Compound  Symmetry  Case  Functional  Calculated energy gap [eV]
tetragonal Al4P2AsSb  I-4  -  HSE06  1.84
rhombohedral Ga7P2Sb5  R3m  -  LDA  0.00
Rb2TeS2  Cmc21  +3% biaxial strain in the (001) plane, other dimensions held  B3PW91  2.35
monoclinic Sr4Pt  P2/m  -  GAM  0.00